DFT results

tetragonal PTO (P4mm, #99), +2% biaxial strain in the (001) plane, other dimensions held
functional: r2SCAN meta-GGA
remark: doubtful
electron effective mass: 0.94 electron masses